SrYPd6B (F-43m) by r2SCAN meta-GGA => net magnetization 0.00 μB per atom